formula	system	method	remark	ETS − E(separately adsorbed products) [eV]
dissociation of SiH4* into SiH3* and H* on the Si-terminated C54 TiSi2(111) surface precovered with 10.3 Cl atoms/nm²	1.36 nm² cell	optB88-vdW//rev-vdW-DF2	the same calculation in rev-vdW-DF2 missed its lab check on clean surfaces' barriers; the surface itself rearranges; the layer rearranges into a lower form than its reference; an adsorbed state may be short-lived; the layer has a lower arrangement that the search missed; counts from the reactant's rearranged layer; the top may be too high, as its layer is in a higher form than the reactant's; may include a further rebuilding of the surface	0.89